{"compound": "Ca and Ge co-doped wurtzite AlN (16.7% and 16.7% of cation sites, respectively)", "system": "cell and ions relaxed to zero stress, single Al32Ca8Ge8N48 SQS cell", "method": "r2SCAN+rVV10", "effective coordination number of N": 3.5, "mean interatomic distance from N to its bonded neighbors [angstrom]": 1.905}
{"compound": "TiN", "space_group": "#225", "system": "point defect Ta(Ti), chemical potentials bounded by the elemental phases or spontaneous vacancy formation, competing compounds not considered", "method": "RPBE on r2SCAN geometries", "remark": "not checked against measurements", "solution energy of Ta under Ti-rich conditions, relative to bulk Ta [eV]": 0.49, "solution energy of Ta under N-rich conditions, relative to bulk Ta [eV]": -1.28}
{"compound": "VC", "space_group": "Fm-3m", "system": "H trapped at a vacancy of V, H next to 5 V, host C displaced off the lattice sites", "method": "r²SCAN", "remark": "not checked against measurements; run without spin, though r2SCAN would give the crystal moments; the lone vacancy reconstructs, with host C displaced off the lattice sites", "interstitial H–vacancy binding energy without zero-point correction (positive = attractive) [eV]": 2.07, "interstitial H–vacancy binding energy including zero-point energy (positive = attractive) [eV]": 2.20}
{"compound": "TiN(111), with a full layer of O in the places of the next N, and H on one O in three versus amorphous HfO2 with 6.7 OH per nm²", "system": "initial uptake of tetrakis(dimethylamido)hafnium after the inhibitor acetylacetone (enol) (100 Pa; a layer with a one-molecule gap in each cell wherever it stays), precursor at 10 Pa", "method": "transition-state theory on r2SCAN+rVV10 (no better than guessing on published processes)", "remark": "this method missed its lab check on sticking probabilities; first steps on ideal surfaces, not a film's selectivity; one patch of a glass that a learned potential made; the limits are for a further step that takes 1 s or no time; this approach missed its lab check on selectivity; uptake on HfO2 is rough; uptake on oxidised TiN is rough", "lower limit of log10 of the uptake rate on oxidised TiN over that on HfO2 at 150 °C": 7.3, "lower limit of log10 of the uptake rate on oxidised TiN over that on HfO2 at 250 °C": 7.9, "lower limit of log10 of the uptake rate on oxidised TiN over that on HfO2 at 350 °C": 8.3, "upper end of the estimated range of log10 of the oxidized TiN to HfO2 uptake rate ratio at 150 °C": 18.0, "upper end of the estimated range of log10 of the oxidized TiN to HfO2 uptake rate ratio at 250 °C": 17.3, "upper end of the estimated range of log10 of the oxidized TiN to HfO2 uptake rate ratio at 350 °C": 16.1}
{"compound": "α-quartz SiO2", "space_group": "#154", "system": "point defect Hg(Si), total spin moment of 1 μB in the -1 charge state and 0 μB in the -2 charge state, with a metastable structure in the -1 charge state", "method": "r²SCAN", "remark": "from an extrapolated curve; such barriers missed their lab check, and real ones can be far lower", "classical activation energy for hole capture at charge -2, from the CC diagram [eV]": 2.33}
{"compound": "the gas-phase dissociative electron attachment e⁻ + AlMe2(CH2SiMe3) → AlMe2⁻ + CH2SiMe3", "method": "B2GP-PLYP-D3(BJ)//ωB97X-D3(BJ)", "remark": "not checked against measurements", "Eth (thermochemical, 0 K) [eV]": 2.75}
{"compound": "the gas-phase ligand exchange Rh(CH2CHCH2)(CO)2 + Zn(C2H5)2 → Rh(C2H5)(CO)2 + Zn(CH2CHCH2)(C2H5)", "method": "PBE0-D3(BJ) on a saddle from the learned potential OrbMol-v2", "remark": "not checked against measurements; DFT didn't confirm this saddle", "Eel(TS) − ΣE_el(isolated reactants) for the singlet path [kJ mol⁻¹]": 9.3}
{"compound": "C2H2 adsorbed on the Al-terminated Al3Ti(110) surface", "method": "optB88-vdW//rev-vdW-DF2", "remark": "the same calculation in rev-vdW-DF2 missed its lab check on binding energies", "harmonic ΔG_ads at 200 °C, 10 Pa [eV]": -0.98, "harmonic ΔG_ads at 300 °C, 10 Pa [eV]": -0.72, "harmonic ΔG_ads at 400 °C, 10 Pa [eV]": -0.46}
{"compound": "reaction RuOF4(g) + 1/2 chd(g) → Ru(s) + 1/3 C6H6(g) + CF2O(g) + 2 HF(g)", "system": "chd: 1,3-cyclohexadiene", "method": "r2SCAN+rVV10//rev-vdW-DF2", "remark": "this method missed its lab check, putting depositions too far uphill", "electronic energy change of the reaction, ΔE [eV]": -3.15, "ΔG_rxn (200 °C, each gas at 1 bar) [eV]": -4.39, "ΔG_rxn (300 °C, each gas at 1 bar) [eV]": -4.64, "ΔG_rxn (400 °C, each gas at 1 bar) [eV]": -4.88}
{"compound": "amorphous In-Ga oxide (In:Ga = 1:2)", "system": "In atom (with a share of the trapped electrons; neighbours O at 2.07, 2.08, 2.11 and 2.19 Å; nearest metal In at 3.15 Å; 3.18 Å from the defect) at interstitial H (charge -1; as a hydroxyl; nearest metals In at 2.4 Å, In at 2.7 Å, In at 2.7 Å, In at 2.8 Å and In at 3.0 Å)", "method": "r²SCAN", "remark": "not checked against measurements; a learned potential made the glass; it may ionize in a larger cell; metals trap two of the electrons, and in HSE06 such forms are almost never as stable as charge +1; includes a lasting rearrangement of the glass; without the cell's charged background, about 0.2 eV higher per unit of positive charge; with the core hole its sign may differ", "initial-state In 1s binding energy relative to the average for indium in the defect-free film [eV]": 0.23, "initial-state chemical shift of the In 1s XPS binding energy from the same atom's defect-free value [eV]": 0.24}
{"compound": "amorphous ternary oxide containing gallium and zinc in a mole ratio of 1 to 2", "system": "O vacancy (charge +1; the missing O was bonded to 1 Ga and 2 Zn; nearest metals Ga at 1.8 Å, Zn at 2.1 Å, Zn at 2.3 Å, Zn at 3.2 Å and Ga at 3.4 Å)", "method": "HSE", "remark": "not checked against measurements; a learned potential made the glass; it may ionize in a larger cell", "energy with respect to the mean of the two adjacent charge states (positive means this state is never stable) [eV]": 0.62}
{"compound": "vapor-phase ligand metathesis of Ga(CH3)3 with SiCl4 giving Ga(CH3)2Cl and SiCl3CH3", "method": "CCSD(T)//ωB97X-D3(BJ)", "remark": "not checked against measurements", "heat of reaction ΔH at 298 K [kJ mol⁻¹]": -78.8}
{"compound": "amorphous In-Ga-Zn-O (In:Ga:Zn = 1:1:4)", "system": "O atom (bonded to 2 In and 2 Zn at 2.02 to 2.30 Å), melt-quench model no. 2, without defects", "method": "LAK on r2SCAN geometries", "remark": "such values missed their lab check; a learned potential made the glass; the sign means little, as η is near 1", "¹⁷O QCC (C_Q) [MHz]": 3.06}
{"compound": "one F atom on free-standing monolayer h-BN with a divacancy", "system": "atom at the site where it lands", "method": "RPBE-D3(0) on r2SCAN+rVV10 geometries", "remark": "bonds of the sheet break open", "total magnetic moment [Bohr magnetons]": 1}
{"compound": "m-HfO2", "system": "point defect Hg(Hf), total magnetization (μB): 1 for q = -1, 0 for q = -2", "method": "DD-r2SCAN", "offset ΔQ of the potential energy curve minima for charge states -1 and -2 [amu^½ Å]": 3.06, "largest shift in atomic position between the relaxed -1 and -2 charge states [angstrom]": 0.15}
{"compound": "amorphous In-Ga-Zn-O (In:Ga:Zn = 5:1:3)", "system": "40 In atoms, melt-quench model no. 2, without defects", "method": "HSE06 on r2SCAN geometries", "remark": "such values missed their lab check, which had only other elements; a learned potential made the glass", "mean abs(C_Q) of In-115 over all sites [MHz]": 207, "average absolute ¹¹⁵In NQCC (C_Q) across the 16 sites bonded to 5 O atoms [MHz]": 229, "average absolute ¹¹⁵In NQCC (C_Q) across the 23 sites bonded to 6 O atoms [MHz]": 189}
{"compound": "the gas-phase dissociation 4-MeC6H4NH2 → C7H8N (SMILES Cc1ccc([NH])cc1) + H", "system": "parent molecule: 4-methylaniline", "method": "r2SCAN-D4//ωB97X-D3(BJ)", "remark": "not checked against measurements", "ΔE_diss(0 K) [eV]": 3.64}
{"compound": "amorphous In-Ga-Zn-O (In:Ga:Zn = 10:1:1)", "system": "O atom (bonded to 4 In; 3.38 Å from the defect) at interstitial H (charge +1; as a hydroxyl; nearest metals In at 2.5 Å, In at 2.6 Å, In at 2.7 Å, In at 2.9 Å and In at 3.1 Å)", "method": "LAK on r2SCAN geometries", "remark": "such values missed their lab check; a learned potential made the glass; includes a lasting rearrangement of the glass", "¹⁷O QCC (C_Q) [MHz]": 0.91}
{"compound": "aqueous equilibrium [MoO3(OH)]⁻ + C3H4O4 ⇌ [MoO2(C3H2O4)(OH)(H2O)]⁻", "system": "ligand, in any protonation state: malonate", "method": "ωB97M-V/SMD//B3LYP-D4 with 12 explicit outer waters plus a DLPNO-CCSD(T) correction found without them", "remark": "not checked against measurements, and ωB97M-V/SMD's mean absolute error on binding constants is 1.8 log units", "log10(Keq) at T = 25 °C": 2.6}
{"compound": "clean W(110)", "system": "MoO2Cl2 adsorbed on a full inhibitor layer of bis(dimethylamino)dimethylsilane (bound by SiMe2(NMe2)2 → SiC4H12N* + C2H6N*; 1.3 per nm²), 1.48 nm² supercell, gas pressure 10 Pa", "method": "transition-state theory on rev-vdW-DF2//r2SCAN+rVV10", "remark": "not checked against measurements; with estimated vibrations", "common logarithm of the fraction of sites occupied by the intact molecule at equilibrium at 400 °C, disregarding reactions": 0.0}
{"compound": "polar orthorhombic (Pca21) ZrO2 with Ga on 6.25% of the cation sites and compensating vacancies on 1.56% of the O sites", "system": "(001) film at +2% biaxial strain, one quasi-random Zr30Ga2O63 cell, single domain, axis 1 the long one and 3 along the polarization as counted from fluorite", "method": "DFT-LDA", "remark": "not checked against measurements", "piezoelectric stress constant e33 [C m⁻²]": -1.96, "piezoelectric stress constant e31 [C m⁻²]": -1.68, "piezoelectric stress constant e32 [C m⁻²]": -1.82, "piezoelectric stress constant e15 [C m⁻²]": -0.35, "piezoelectric stress constant e24 [C m⁻²]": 0.91}
{"compound": "rutile cell of 8 TiO2 formula units with 2 Ti replaced with Ga and 1 O atom removed", "system": "lowest-energy config. found, (110) film strained to match MoO2, s.g. P1, ideal rutile axes a ≤ b", "method": "DFT-LDA", "remark": "the same calculation in PBEsol on the r2SCAN+rVV10 structure missed its lab check; for one orientation of the dopants", "high-frequency dielectric constant along a": 5.59, "optical dielectric constant along the b axis": 5.60, "cc component of the high-frequency dielectric tensor ε∞": 6.62}
{"compound": "gas-phase conversion of TaBr5 to Ta(SiHCl2)Br4 via silylation by SiH2Cl2 with release of HBr", "method": "r2SCAN-D4//ωB97X-D3(BJ)", "remark": "not checked against measurements", "ΔH‡(298 K) relative to separated reactants on the singlet surface [kJ mol⁻¹]": 133.9}
{"compound": "gaseous CuBr", "method": "ωB97M-V//PBE0-D3(BJ)", "spin multiplicity of the ground state": 1}
{"compound": "gaseous Mo(O)MeCl", "system": "name: chloro(methyl)oxomolybdenum", "method": "binary-encounter-Bethe (BEB) theory on Hartree-Fock orbitals with an ωB97M-V threshold", "remark": "not checked against measurements; Hartree-Fock's electronic state may differ from DFT's", "peak electron-impact total ionization cross section (TICS) [Å²]": 11.3, "electron energy at the peak of the ionisation cross section [eV]": 78}
{"compound": "gas-phase reaction Ti(NEt2)4 → Ti(NHEt)(NEt2)3 + C2H4", "method": "PBE0-D3(BJ)", "absolute value of the TS imaginary frequency [cm-1]": 956, "breaking C-H bond length in the transition state [angstrom]": 1.709, "breaking N-C bond length in the transition state [angstrom]": 1.540, "dTS(N-H), forming bond [angstrom]": 1.150}
{"compound": "tetragonal (P42/nmc) HfO2 co-doped with 12.5 at.% Lu and 12.5 at.% Nb (cation basis)", "system": "cell and ions relaxed to zero stress, single Hf24Lu4Nb4O64 SQS cell", "method": "r2SCAN+rVV10", "effective coordination number of Lu": 7.7, "mean interatomic distance from Lu to its bonded neighbors [angstrom]": 2.278, "effective coordination number of Hf": 6.7, "mean interatomic distance from Hf to its bonded neighbors [angstrom]": 2.139, "effective coordination number of Nb": 4.4, "mean interatomic distance from Nb to its bonded neighbors [angstrom]": 1.918}
{"compound": "adsorbed SiH2I2 on the Ni-terminated (100) surface of δ-Ni2Si (axis convention b < a < c)", "method": "rev-vdW-DF2", "remark": "this method missed its lab check on binding energies; an adsorbate has partly split; some starts fell apart, so it may be short-lived", "harmonic ΔG_ads at 200 °C, 10 Pa [eV]": -1.29, "harmonic ΔG_ads at 300 °C, 10 Pa [eV]": -1.02, "harmonic ΔG_ads at 400 °C, 10 Pa [eV]": -0.74}
{"compound": "an isolated pair of neutral Mo and Te atoms", "system": "lowest electronic state found, positive if the Te end is positive", "method": "scalar-relativistic r2SCAN", "electric dipole moment μ(r = 0.8 Å) [D]": 2.19, "electric dipole moment μ(r = 0.9 Å) [D]": 2.61, "electric dipole moment μ(r = 1 Å) [D]": 1.48, "electric dipole moment μ(r = 1.1 Å) [D]": 1.28, "electric dipole moment μ(r = 1.2 Å) [D]": 1.63, "electric dipole moment μ(r = 1.3 Å) [D]": 1.04}
{"compound": "amorphous Si3N4 with 4.3 NH2 and 4.3 NH per nm²", "system": "(dimethylamino)dimethyl(3,3,3-trifluoropropyl)silane adsorbed, 1.16 nm² cell", "method": "transition-state theory on HSE06-D3(BJ)//r2SCAN+rVV10", "remark": "not checked against measurements; one patch of a glass that a learned potential made; the slab has a lower form", "Ea(molecular desorption, 250 °C) in the Arrhenius rate law [eV]": 0.79, "150 °C rate constant for desorption as the intact molecule, as log10(k/s⁻¹)": 9.3, "250 °C rate constant for desorption as the intact molecule, as log10(k/s⁻¹)": 11.1, "350 °C rate constant for desorption as the intact molecule, as log10(k/s⁻¹)": 12.3}
{"compound": "hydrogenated amorphous silicon (a-Si:H) containing 10% hydrogen (H12Si108 supercell)", "system": "reaction Si-Si + H2 → Si-H + H-Si of one molecule with one Si-Si bond, average of 3 typical bonds", "method": "rev-vdW-DF2 on r2SCAN+rVV10 geometries", "remark": "the same calculation in r2SCAN+rVV10 missed its lab check on reaction energies; a learned potential made the glass; some cells of the glass have a lower form", "E(product) − E(empty glass) − E(free molecule) [eV]": 0.88}
{"compound": "HfSiO4 (amorphous)", "system": "reaction Hf-O + HCl → Hf-Cl + H-O of one molecule with one Hf-O bond, at one 2.16 Å bond picked as typical, with the attacked Hf bonded to 7 O, and the leaving O to 1 Si and 2 Hf at angles of 91° and 137° to the bond, before the molecule comes", "method": "r2SCAN+rVV10", "remark": "a learned potential made the glass", "Bader atomic charge Q of the attacked hafnium centre [e]": 2.63, "Bader charge q(O) of the leaving atom [e]": -1.49}